Simulation summary

shorted MIM capacitor with a wurtzite Ga0.67Sc0.33N(0001) dielectric and Rh(111) electrodes, MFM stack with abrupt interfaces, single-domain FE of 8 cation layers, lower-fraction cation in ordered zigzag chains, FCC rhodium strained to the FE lattice by r2SCAN+rVV10 (remark: not checked against measurements) => minimum principal strain of the electrode matched to the film (tensile positive) 2.5 %, algebraically larger principal strain of the electrode made commensurate with the film (compression negative) 2.5 %
ZrN(001)/Pca2_1-Hf0.5Zr0.5O2(001)/ZrN(001) capacitor under short-circuit boundary conditions, single-domain ordered-alloy slab with 8 cation planes, rock-salt-structured ZrN strained to match it, abrupt contacts, P = 0 for cubic fluorite by r2SCAN+rVV10 (remark: not checked against measurements) => minimum principal strain of the electrode matched to the film (tensile positive) -1.6 %, algebraically larger principal strain of the electrode made commensurate with the film (compression negative) 2.5 %
hexagonal wurtzite Al0.86B0.14N(0001) slab between the N-terminated (111) surfaces of two VN electrodes shorted together, thickness: 8 cation planes, alloy ordering: zigzag chains of the minority cation, electrodes: B1 VN strained to the film, domain state: single by r2SCAN+rVV10 (remark: not checked against measurements) => minimum principal strain of the electrode matched to the film (tensile positive) 4.5 %, algebraically larger principal strain of the electrode made commensurate with the film (compression negative) 4.8 %